Calculated properties

## V2WMoS8 in Imm2
r²SCAN+D3(BJ) results
density of states within about 0.4 eV of the Fermi energy: 0.174 states/eV per atom
spin polarization near E_F: -57.14 %
max. atomic spin moment m_s: 1.000 μ_B